First-principles data

## polar orthorhombic (Pca21) HfO2 with uncompensated vacancies on 3.12% of the O sites, clamped to the polar phase's (111) plane at 0% biaxial strain, in its own lowest orientation, Hf32O62 cell
r2SCAN+rVV10 results
remark: not checked against measurements
shortest edge length of the pseudo-cubic unit cell: 5.015 Å
length of the middle pseudocubic axis: 5.024 Å
long-axis lattice parameter of the pseudocubic cell: 5.229 Å